Calculated properties

compound  space group  system  theory  remark  result
iridium  No. 225  [1-12] step on the (110) surface, unreconstructed, one layer high, from the vicinal (5 3 -1) surface with terraces 4.4 Å wide  RPBE on rescaled PBEsol geometries  the same calculation in r2SCAN+rVV10 missed its lab check  E_step per period along the step 282 meV; step formation energy β per unit length 59.2 meV/Å
titanium(III) nitride  No. 225  square-microfaceted, densely packed step (type A) on the (111) surface, terminated by Ti atoms,, unreconstructed, one layer high, from the vicinal (223) surface with terraces 12.0 Å wide, second lowest-energy edge termination in PBEsol at midway chemical potentials, whose least coordinated atom is Ti with 3 neighbours, with 0.33 more N atoms per period than the crystal and its terraces would have  r²SCAN+rVV10 on rescaled PBEsol geometries  this method missed its lab check; run without spin, though a magnetic state lies lower; the unreconstructed terrace may be unstable against steps  step-edge formation energy per repeat (Δμ at the centre of the window between the elemental limits) -429 meV; step energy per unit length at chemical potentials midway between the pure-element limits -143.4 meV/Å; step formation energy per period in the Ti-rich limit (μ_Ti of pure Ti) 252 meV; step formation energy per period in the N-rich limit (μ_N of pure N) -1111 meV